DFT results

- reaction Rh(acac)(cod)* + O* → Rh(CH3C(O)CHC(CH2)O)(cod)* + OH* on Rh(111) precovered with 5.1 O per nm², 1.57 nm² cell, acac: acetylacetonate, cod: 1,5-cyclooctadiene: rev-vdW-DF2 (remark: this method missed its lab check on clean surfaces' barriers) activation barrier from the separately adsorbed reactants 0.75 eV
- reaction Al(CH3CH(CH2)CH3)3Cl* + ZrCp2Cl* → Zr(CH3CH(CH2)CH3)Cp2Cl* + Al(CH3CH(CH2)CH3)2Cl* on Al-terminated D023-ZrAl3(110): rev-vdW-DF2 (remark: this method missed its lab check; a much lower path may exist; only an estimate, as no saddle converged) activation barrier from the separately adsorbed reactants 1.74 eV